Calculated properties

With r²SCAN, we obtain for a carbon substitutional on oxygen complexed with interstitial copper in alpha-Al2O3 (q = -1) a Bader atomic charge at a single Al site (distance to defect centre: 1.8 Å) of 2.45 e, a Bader atomic charge at a single Al site (distance to defect centre: 2.0 Å) of 2.46 e, a Bader atomic charge at a single Al site (distance to defect centre: 2.1 Å) of 2.48 e, an average Bader charge of 2 O atoms 2.4 Å from the defect center of -1.65 e, an average Bader charge of 2 O atoms 2.5 Å from the defect center of -1.67 e and a Bader atomic charge at a single Al site (distance to defect centre: 2.7 Å) of 2.49 e.
With r²SCAN, we obtain for a calcium substitutional on lanthanum complexed with interstitial hydrogen in rhombohedral LaAlO3 (charge 0, atom: Al with 6 O at 1.82 to 2.05 Å, 2.0 Å from the defect) a ground-state q_Bader(Al) of 2.51 e and a shift in the QTAIM atomic charge of Al from its value in the defect-free crystal of -0.01 e.
With r²SCAN, we obtain for an aluminum monovacancy complexed with interstitial hydrogen in zinc blende AlAs (charge -2, atom: Al with 4 As at 2.41 to 2.49 Å, 3.9 Å from the defect) a ground-state q_Bader(Al) of 1.97 e and a shift in the QTAIM atomic charge of Al from its value in the defect-free crystal of -0.02 e.
Calculations on a surface Al atom (bonded to 6 Al, and to F of the adsorbate; 0.4 Å above the adsorbate-free surface's top heavy atom) beside reacted hexafluorobutadiene (split into 2 × F (on Al) and C4F4 (on Al)) on bare Al(111) slab (adsorbed at an areal density of 0.91/nm²) with r2SCAN on r2SCAN+rVV10 geometries (remark: other products may be lower) yield a ground-state partial charge on Al from Bader analysis of 1.07 e and a Q_Bader of Al (final state, incl. core-hole charge) of -0.25 e.
Calculations on an aluminum substitutional on zirconium complexed with a tantalum substitutional on hafnium in HfZrO4 in Pc (polar orthorhombic phase, Hf and Zr in alternate (001) planes, charge 0, atom: Al with 6 O at 1.90 to 2.10 Å, part of the defect) with r²SCAN yield a ground-state q_Bader(Al) of 2.52 e.
Calculations on a surface Al atom (bonded to 3 N, and to Cl of the adsorbate; 1.8 Å below the adsorbate-free surface's top heavy atom; one of 2 alike) beside intact adsorbed SiH2Cl2 on F-covered AlN(0001) (3 F per 4 topmost Al) (adsorbed at an areal density of 1.00/nm²) with r2SCAN on r2SCAN+rVV10 geometries (remark: the slab has an unscreened polarization field; at best metastable, as a reacted form is lower; a bond of the surface opens) yield a ground-state partial charge on Al from Bader analysis of 2.39 e and a Q_Bader of Al (final state, incl. core-hole charge) of 2.62 e.